| Formula | Method | Remark | Distance to the nearest Cu atom (at the easiest hop's saddle) [Å] | Height above the clean surface's outermost atom (at the easiest hop's saddle) [Å] | Bader charge (at the easiest hop's saddle) [e] | Magnitude of its Hirshfeld spin moment (at the easiest hop's saddle) [μB] |
|---|---|---|---|---|---|---|
| isolated Cu adatom on Cu(100) with in-surface Mn at a concentration of 1/4 ML | DFT-PBEsol | the added element's arrangement is assumed | 2.27 | 1.79 | -0.11 | 0.09 |